Simulation summary

[r2SCAN] Zr2RhAu in P4/mmm: number of electrons in occupied 4d states per Zr atom = 3.0, band center ε_4d − E_F of occupied Zr states = -2.47 eV, number of electrons in occupied 4d states per Rh atom = 8.3, band center ε_4d − E_F of occupied Rh states = -3.22 eV, number of electrons in occupied 5d states per Au atom = 9.5, band center ε_5d − E_F of occupied Au states = -5.24 eV
[r2SCAN] tetragonal SrScPd₂Al intermetallic in #119: number of electrons in occupied 3d states per Sc atom = 1.8, band center ε_3d − E_F of occupied Sc states = -2.36 eV, number of electrons in occupied 4d states per Pd atom = 9.4, band center ε_4d − E_F of occupied Pd states = -3.61 eV, number of electrons in occupied 3p states per Al atom = 2.4, band center ε_3p − E_F of occupied Al states = -2.62 eV
[r2SCAN] hexagonal Ba₇H₁₂Cl₂ in #174: number of electrons in occupied 5p states per Ba atom = 6.0, Ba 5p-band center vs. VBM (occupied states) = -11.41 eV, number of electrons in occupied 1s states per H atom = 1.7, H 1s-band center vs. VBM (occupied states) = -0.74 eV, number of electrons in occupied 3p states per Cl atom = 5.8, Cl 3p-band center vs. VBM (occupied states) = -3.03 eV
[r2SCAN] TiNbPd in P-3m1: number of electrons in occupied 3d states per Ti atom = 2.8, band center ε_3d − E_F of occupied Ti states = -1.60 eV, number of electrons in occupied 4d states per Nb atom = 4.4, band center ε_4d − E_F of occupied Nb states = -1.77 eV, number of electrons in occupied 4d states per Pd atom = 9.1, band center ε_4d − E_F of occupied Pd states = -3.58 eV
[r2SCAN] orthorhombic Ba₃In₂Sn₂ intermetallic in #71: number of electrons in occupied 5s states per Sn atom = 1.5, band center ε_5s − E_F of occupied Sn states = -7.04 eV, number of electrons in occupied 5p states per Sn atom = 3.6, band center ε_5p − E_F of occupied Sn states = -1.62 eV
[r²SCAN+U] Cs3UCl8 in P63mc: number of electrons in occupied 5p states per Cs atom = 6.0, Cs 5p-band center vs. VBM (occupied states) = -6.22 eV, number of electrons in occupied 6d states per U atom = 2.4, number of electrons in occupied 5f states per U atom = 2.6, U 5f-band center vs. VBM (occupied states) = -1.38 eV, number of electrons in occupied 3p states per Cl atom = 5.4
[r2SCAN] hexagonal magnesium rhodium iridium germanide Mg₄RhIrGe₂ in #187: number of electrons in occupied 4p states per Ge atom = 3.5, band center ε_4p − E_F of occupied Ge states = -3.43 eV
[r²SCAN+U] BaHgNiF6 in P-31c: number of electrons in occupied 2p states per F atom = 5.8, F 2p-band center vs. VBM (occupied states) = -2.57 eV
[r2SCAN] MgZrIrPt in F-43m: number of electrons in occupied 4d states per Zr atom = 3.1, band center ε_4d − E_F of occupied Zr states = -3.47 eV, number of electrons in occupied 5d states per Ir atom = 8.2, band center ε_5d − E_F of occupied Ir states = -2.93 eV, number of electrons in occupied 5d states per Pt atom = 9.1, band center ε_5d − E_F of occupied Pt states = -3.99 eV
[r2SCAN] rhombohedral Sc₂LiSbO₆ in #146: number of electrons in occupied 2p states per O atom = 5.0, O 2p-band center vs. VBM (occupied states) = -1.57 eV
[r²SCAN+rVV10] Cd2Zn2TeSe3 in C2: number of electrons in occupied 5p states per Te atom = 5.1, Te 5p-band center vs. VBM (occupied states) = -1.91 eV, number of electrons in occupied 4p states per Se atom = 5.2, Se 4p-band center vs. VBM (occupied states) = -2.44 eV
[r2SCAN] tetragonal FeIr₄Ga₃ intermetallic in #123: number of electrons in occupied 3d states per Fe atom = 6.4, band center ε_3d − E_F of occupied Fe states = -4.46 eV, number of electrons in occupied 5d states per Ir atom = 8.1, band center ε_5d − E_F of occupied Ir states = -3.83 eV, number of electrons in occupied 4s states per Ga atom = 1.0, band center ε_4s − E_F of occupied Ga states = -8.93 eV
[r²SCAN+rVV10] tetragonal YbCa₂SrSb₂O in #107: number of electrons in occupied 5p states per Sb atom = 4.6, band center ε_5p − E_F of occupied Sb states = -2.64 eV, number of electrons in occupied 2p states per O atom = 5.3, band center ε_2p − E_F of occupied O states = -5.08 eV
[r2SCAN] trigonal Sc₂MnZn₆ intermetallic in #164: number of electrons in occupied 3d states per Sc atom = 2.1, band center ε_3d − E_F of occupied Sc states = -1.51 eV, number of electrons in occupied 3d states per Mn atom = 5.7, band center ε_3d − E_F of occupied Mn states = -2.95 eV, number of electrons in occupied 3d states per Zn atom = 10, band center ε_3d − E_F of occupied Zn states = -7.52 eV
[r²SCAN+rVV10] orthorhombic strontium calcium sulfide Sr₂CaS₃ in #71: number of electrons in occupied 3p states per S atom = 5.5, S 3p-band center vs. VBM (occupied states) = -1.20 eV
[r2SCAN] orthorhombic HfZnGaAl intermetallic in #47: number of electrons in occupied 4p states per Ga atom = 2.5, band center ε_4p − E_F of occupied Ga states = -3.94 eV, number of electrons in occupied 3p states per Al atom = 2.3, band center ε_3p − E_F of occupied Al states = -4.11 eV
[r2SCAN] Y6Fe2Sb in Immm: number of electrons in occupied 4d states per Y atom = 2.1, band center ε_4d − E_F of occupied Y states = -1.51 eV, number of electrons in occupied 3d states per Fe atom = 6.8, band center ε_3d − E_F of occupied Fe states = -2.24 eV, number of electrons in occupied 5s states per Sb atom = 1.5, band center ε_5s − E_F of occupied Sb states = -9.93 eV
[r2SCAN] SrZn2InGe in I4mm: number of electrons in occupied 3d states per Zn atom = 10, band center ε_3d − E_F of occupied Zn states = -7.72 eV, number of electrons in occupied 5s states per In atom = 1.5, band center ε_5s − E_F of occupied In states = -6.06 eV, number of electrons in occupied 5p states per In atom = 3.1, band center ε_5p − E_F of occupied In states = -2.65 eV
[r2SCAN] tetragonal PdPt₁₂Cu₃ intermetallic in #123: number of electrons in occupied 4d states per Pd atom = 9.3, band center ε_4d − E_F of occupied Pd states = -2.78 eV, number of electrons in occupied 5d states per Pt atom = 9.0, band center ε_5d − E_F of occupied Pt states = -3.40 eV, number of electrons in occupied 3d states per Cu atom = 9.7, band center ε_3d − E_F of occupied Cu states = -2.28 eV
[r²SCAN+rVV10] Hf4Bi3S in Pmmn: number of electrons in occupied 3p states per S atom = 4.5, band center ε_3p − E_F of occupied S states = -4.89 eV
[r²SCAN+rVV10] monoclinic C₅H₉Br₄FeN₂ in #4: number of electrons in occupied 2p states per N atom = 2.9, N 2p-band center vs. VBM (occupied states) = -5.70 eV, number of electrons in occupied 1s states per H atom = 0.6, H 1s-band center vs. VBM (occupied states) = -5.55 eV, number of electrons in occupied 3d states per Fe atom = 6.1, Fe 3d-band center vs. VBM (occupied states) = -3.59 eV
[r²SCAN+U+rVV10] triclinic rubidium thallium copper chloride Rb₂TlCu₂Cl₆ in #2: number of electrons in occupied 4p states per Rb atom = 6.0, band center ε_4p − E_F of occupied Rb states = -10.22 eV, number of electrons in occupied 6s states per Tl atom = 1.6, band center ε_6s − E_F of occupied Tl states = -4.33 eV, number of electrons in occupied 6p states per Tl atom = 1.0, number of electrons in occupied 3d states per Cu atom = 9.8
[r²SCAN+rVV10] C18H17ClFNOS in P21: number of electrons in occupied 2p states per N atom = 3.7, N 2p-band center vs. VBM (occupied states) = -5.21 eV, number of electrons in occupied 3p states per S atom = 4.0, S 3p-band center vs. VBM (occupied states) = -2.56 eV, number of electrons in occupied 3p states per Cl atom = 5.0, Cl 3p-band center vs. VBM (occupied states) = -4.09 eV
[r2SCAN] orthorhombic CaYPtZn intermetallic in #38: number of electrons in occupied 4d states per Y atom = 2.2, band center ε_4d − E_F of occupied Y states = -2.23 eV, number of electrons in occupied 5d states per Pt atom = 9.2, band center ε_5d − E_F of occupied Pt states = -3.41 eV, number of electrons in occupied 3d states per Zn atom = 10, band center ε_3d − E_F of occupied Zn states = -7.51 eV